Experimentally, SrO2 (I4/mmm) has a formation enthalpy of -153.6 kcal/mol (298 K). We ran GGA-PBEsol on the strontium oxide SrO₂ in Immm and found that its E_f is -1.98 eV/atom. When Sr2AlNbO6 in Fm-3m (-0.8% uniaxial strain along [110]) is calculated with DD-PBE0, the calculated VBM–CBM gap is 5.11 eV. We ran WC on Sr2CuO3 in Immm and found that its average DOS within approximately ±0.2 eV of the Fermi level is 0.118 states/eV per atom. We ran r2SCAN+D3(BJ) on A15 AuV₃ in Pm-3n and found that its average DOS within approximately ±0.4 eV of the Fermi level is 1.338 states/eV per atom.